DFT results

Crystal  Method  Result
P-3m1 HfS2(0001) on P63/mmc BN(0001)  r2SCAN+rVV10 with HSE06 band edges  valence band lineup (HfS2 measured from BN) -0.126 eV; conduction band lineup (HfS2 measured from BN) -3.80 eV
β-PbF2(110)/tetragonal CuInSe2(110) junction  r2SCAN+rVV10 with HSE06 band edges  valence band lineup (PbF2 measured from CuInSe2) -2.55 eV; conduction band lineup (PbF2 measured from CuInSe2) 2.14 eV
R-3m CdCN2(01-12) on P42/nmc ZrO2(100)  r2SCAN+rVV10 with HSE06 band edges  valence band lineup (CdCN2 measured from ZrO2) 1.51 eV; conduction band lineup (CdCN2 measured from ZrO2) -0.584 eV
hexagonal MoS2(0001)/cubic CsF(100) junction  r2SCAN+rVV10 with HSE06 band edges  valence band lineup (MoS2 measured from CsF) 1.10 eV; conduction band lineup (MoS2 measured from CsF) -4.80 eV
TiO2(110) [P4_2/mnm]/B1 NaI(110) junction, fit 2  r2SCAN+rVV10 with HSE06 band edges  valence band lineup (TiO2 measured from NaI) -1.40 eV; conduction band lineup (TiO2 measured from NaI) -2.49 eV
tetragonal ZnSnP2(100)/tetragonal Pb2ZrTiO6(110) [perovskite (100)] junction  r2SCAN+rVV10 with HSE06 band edges  valence band lineup (ZnSnP2 measured from Pb2ZrTiO6) -0.133 eV
Pm-3m TlCl(110) on F-43m ZnS(110)  r2SCAN+rVV10 with HSE06 band edges  valence band lineup (TlCl measured from ZnS) -0.578 eV; conduction band lineup (TlCl measured from ZnS) -1.72 eV
Pm-3m BaZrO3(110) on P42/nmc HfO2(100)  r2SCAN+rVV10 with HSE06 band edges  valence band lineup (BaZrO3 measured from HfO2) 0.140 eV; conduction band lineup (BaZrO3 measured from HfO2) -1.49 eV